DFT results

We ran rev-vdW-DF2//r2SCAN+rVV10 on the removal of one surface atom as SiBr2(g) on Si(110):H, one H on each top Si atom, after substituting Br for 7.2 H per nm² (1.25 nm² cell) (remark: not checked against measurements; a rebuilt layer, which a real surface needn't reach; an upper bound) and found that its E$_{removal}$ (easiest site found, any ligands from the surface) is 3.97 eV.